Simulation summary

Crystal  System  Method  Remark  Result
substrate-free HfO₂ film 12 cation layers thick, cut parallel to the (011) plane of the non-polar Pbcn crystal  pristine surface, indexed using lattice parameters 4.9, 5.7 and 5.2 Å  one-shot HSE06 on r2SCAN+rVV10 orbitals and geometries  not checked against measurements; the k-mesh can miss a band edge  E_vac − E_VBM averaged over both surfaces 8.25 eV; depth of the conduction band minimum below the vacuum level, averaged over both faces 2.29 eV; calculated E_gap (counting any surface states) 5.96 eV
β-Si₃N₄(0001) functionalized with NH₂ at 6.0/nm² and NH at 6.0/nm²  band of the symmetric N-H stretch of NH2 bonded to Hf and Si (one mode per cell) at the reacting site after the step N-H* + Hf(NMe2)4 → N-Hf(NMe2)3* + HNMe2, cell covering 1.5 square nanometres  PBEsol  not checked against measurements; the product may have lower forms; rough, from few k-points  IIR per cell (in-plane, x + y) 24 km/mol